optB88-vdW//r2SCAN+rVV10 run on clean (110) surface of tungsten, reaction Mo(NtBu)2(NMe2)2 → Mo(NtBu)2(NMe2)* + NMe2* (Mo(NtBu)2(NMe2)2 = bis(tert-butylimido)bis(dimethylamido)molybdenum) at a full inhibitor layer of butylphosphonic acid (bound by BuPO3H2 → PC4H10O3* + ½ H2; 5.4 per nm²), slab cell with a surface area of 1.48 nm² (remark: not checked against measurements; a surface atom is drawn up, over an unknown barrier; from a constrained structure, not a true saddle; its electronic state is in doubt) finished: transition-state energy relative to the separated reactants = 10.02 eV, activation energy from the adsorbed state = 11.01 eV, transition-state destabilization by the inhibitor (positive if raised), inhibited minus uninhibited surface at their respective best sites = 14.82 eV
r2SCAN+rVV10 run on amorphous HfO2 film surface with an areal OH density of 6.7/nm², reaction O-H* + TiCl4 → O-TiCl3* + HCl, slab cell with a surface area of 1.19 nm² (remark: this method missed its lab check on barriers; one patch of a glass that a learned potential made) finished: transition-state energy relative to the separated reactants = -1.36 eV
rev-vdW-DF2//r2SCAN+rVV10 run on amorphous Al2O3 with 7.2 OH per nm², reaction [C3H7O]* + MoO2Cl2 → Cl* + [C3H7O]MoO2Cl at a full inhibitor layer of isopropanol (bound by iPrOH + OH* → C3H7O* + H2O; 3.6 per nm²), less one molecule per cell,, 1.11 nm² cell (remark: not checked against measurements; an unconfirmed saddle; one patch of a glass that a learned potential made; the slab has a lower form) finished: transition-state energy relative to the separated reactants = -0.26 eV, activation energy from the adsorbed state = 0.76 eV
optB88-vdW//r2SCAN+rVV10 run on bare Cu(111), reaction Ru(EtCp)2 → C14H17Ru* + H* (by C-H scission; Ru(EtCp)2 = bis(ethylcyclopentadienyl)ruthenium) at a full inhibitor layer of diethyl sulfide (bound by Et2S → C4H9S* + ½ H2; 2.7 per nm²), less one molecule per cell,, 1.48 nm² cell (remark: not checked against measurements; the inhibitors move aside, over an unknown barrier) finished: transition-state energy relative to the separated reactants = 0.49 eV, activation energy from the adsorbed state = 1.67 eV, transition-state destabilization by the inhibitor (positive if raised), inhibited minus uninhibited surface at their respective best sites = 0.31 eV, ΔEr for forming the adsorbed products from the non-interacting reactants = -0.41 eV
HSE06-D3(BJ)//r2SCAN+rVV10 run on amorphous SiO2 film surface with an areal OH density of 4.1/nm², reaction O-H* + HfCp2Cl2 → O-Hf(C5H5)Cl2* + CpH (HfCp2Cl2 = dichlorobis(cyclopentadienyl)hafnium) at a full inhibitor layer of acetic acid (bound by AcOH + OH* → C2H3O2* + H2O; 3.4 per nm²), slab cell with a surface area of 1.45 nm² (remark: not checked against measurements; a spectator ligand has slipped on or left its metal; one patch of a glass that a learned potential made; the slab has a lower form) finished: transition-state energy relative to the separated reactants = 2.72 eV, activation energy from the adsorbed state = 3.74 eV, transition-state destabilization by the inhibitor (positive if raised), inhibited minus uninhibited surface at their respective best sites = 2.60 eV, ΔEr for forming the adsorbed products from the non-interacting reactants = 1.48 eV
rev-vdW-DF2//r2SCAN+rVV10 run on clean TiN(100) surface, reaction Mo(MeCp)(CO)2(NO) → O* + C8H7MoNO2* (Mo(MeCp)(CO)2(NO) = dicarbonyl(methylcyclopentadienyl)(nitrosyl)molybdenum) at a full inhibitor layer of bis(dimethylamino)dimethylsilane (bound by SiMe2(NMe2)2 → SiC4H12N* + C2H6N*; 1.1 per nm²), slab cell with a surface area of 1.78 nm² (remark: not checked against measurements; its electronic state is in doubt; the top may be a constrained point on the way into the layer) finished: transition-state energy relative to the separated reactants = -0.02 eV, transition-state destabilization by the inhibitor (positive if raised), inhibited minus uninhibited surface at their respective best sites = 1.73 eV
r2SCAN+rVV10 run on a-Si3N4 surface bearing 4.3 NH2 groups and 4.3 NH groups per nm², reaction [C5H7O2]* + Ru(tmm)(CO)3 → [C5H7O2]Ru(tmm)(CO)2* + CO (Ru(tmm)(CO)3 = tricarbonyl(trimethylenemethane)ruthenium) at a full inhibitor layer of acetylacetone (enol) (bound by Hacac + NH2* → C5H7O2* + NH3; 3.4 per nm²), less one molecule per cell,, slab cell with a surface area of 1.16 nm² (remark: not checked against measurements; an unconfirmed saddle; its edge-sharing tetrahedra may be unusually reactive; one patch of a glass that a learned potential made; the slab has a lower form) finished: transition-state energy relative to the separated reactants = 1.19 eV, activation energy from the adsorbed state = 1.85 eV
rev-vdW-DF2//r2SCAN+rVV10 run on clean (0001) surface of ruthenium, reaction HfI4 → HfI3* + I* at a full inhibitor layer of ethanol (bound by EtOH → C2H5O* + ½ H2; 5.7 per nm²), less one molecule per cell,, slab cell with a surface area of 1.57 nm² (remark: not checked against measurements; the inhibitors move aside, over an unknown barrier; the top may be a constrained point on the way into the layer) finished: transition-state energy relative to the separated reactants = -0.39 eV, transition-state destabilization by the inhibitor (positive if raised), inhibited minus uninhibited surface at their respective best sites = 4.55 eV
r2SCAN+rVV10 run on bare Mo(110), reaction Mo(CO)6 → Mo(CO)5* + CO* at a full inhibitor layer of hexafluoroacetylacetone (enol) (bound by Hhfac → C5HO2F6* + ½ H2; 2.6 per nm²), 1.54 nm² cell (remark: not checked against measurements; the inhibitors move aside, over an unknown barrier; the top may be a constrained point on the way into the layer) finished: transition-state energy relative to the separated reactants = 2.91 eV, transition-state destabilization by the inhibitor (positive if raised), inhibited minus uninhibited surface at their respective best sites = 8.22 eV
ωB97M-V//r2SCAN+rVV10 run on hydroxylated monoclinic ZrO2(-111), with 4.5 bridging OH per nm², reaction [C2H5O]* + Ru(EtCp)2 → EtCp* + [C2H5O]Ru(EtCp) (Ru(EtCp)2 = bis(ethylcyclopentadienyl)ruthenium) at a full inhibitor layer of ethanol (bound by EtOH + OH* → C2H5O* + H2O; 4.5 per nm²), less one molecule per cell,, 1.33 nm² cell (remark: not checked against measurements; a higher saddle may lie on the way; from a constrained structure, not a true saddle; the constraint may raise the top) finished: transition-state energy relative to the separated reactants = 3.30 eV, activation energy from the adsorbed state = 4.36 eV